Compound & System & Functional & La–O(carboxyl) distance [Å] & Length of the shortest La–OH₂ bond [Å] & Longest La–O(aqua) distance [Å] \\
\hline
aqueous [La(C4H5O6)(H2O)7]²⁺ & square antiprismatic, singlet, ligand bound by 1 carboxyl O, protonated at alcohol O ×2 and carboxyl O; ligand, in any protonation state: L-tartrate & B3LYP-D4/C-PCM with no outer waters & 2.550 & 2.616 & 2.658 \\